- PbBiAsSe5 (No. 2): LMBJ reciprocal of the direction-averaged inverse hole effective mass 0.901 mₑ
- silicon dioxide (No. 4), +4.5% shear, axes [100] and [010]: r2SCAN+D3(BJ) reciprocal of the direction-averaged inverse hole effective mass 2.867 mₑ, energy difference ΔE with respect to the unstrained lattice 2.541 meV/atom, shear stress τ 1.215 GPa
- C2H5N3O3 (No. 9), at a pressure of 2 GPa: rVV10 (remark: doubtful) reciprocal of the direction-averaged inverse hole effective mass 3.418 mₑ
- LaAlF6 (No. 225): DFT-HSE06 (remark: doubtful) reciprocal of the direction-averaged inverse hole effective mass 5.856 mₑ
- C50H48N6Se2 (P-1): DFT (LDA) reciprocal of the direction-averaged inverse hole effective mass 2.451 mₑ
- BaAl2ZrO6 (R32): LAK reciprocal of the direction-averaged inverse hole effective mass 1.087 mₑ
- ordered In0.5Ga0.5S (No. 156): PBEsol+D3(BJ) reciprocal of the direction-averaged inverse hole effective mass 0.386 mₑ
- stannous bromide (No. 62): rev-vdW-DF2 (remark: doubtful) reciprocal of the direction-averaged inverse hole effective mass 0.857 mₑ
- CuFeBr2I2 (No. 1): r2SCAN+rVV10 (remark: doubtful) reciprocal of the direction-averaged inverse hole effective mass 1.582 mₑ
- SrSnP2O8 (No. 12): DFT-r2SCAN (remark: doubtful) reciprocal of the direction-averaged inverse hole effective mass 2.069 mₑ
- Cu2TeI6 (R-3): TASK (remark: doubtful) reciprocal of the direction-averaged inverse hole effective mass 0.959 mₑ
- Li5HF4 (No. 166): mBJ reciprocal of the direction-averaged inverse hole effective mass 2.872 mₑ
- Pb5CdSeTe5 (P3m1): DFT-r2SCAN reciprocal of the direction-averaged inverse hole effective mass 0.225 mₑ
- scandium oxide fluoride (No. 59): GLLB-SC (remark: doubtful) reciprocal of the direction-averaged inverse hole effective mass 1.642 mₑ
- ordered Ba0.25Sr0.75HfO3 (No. 38): DFT-PBEsol (remark: doubtful) reciprocal of the direction-averaged inverse hole effective mass 1.998 mₑ
- ordered Sr0.5Ca0.5Y2O4 (No. 216), under biaxial strain of -0.8% in the (001) plane: DFT-r2SCAN (remark: doubtful) reciprocal of the direction-averaged inverse hole effective mass 1.589 mₑ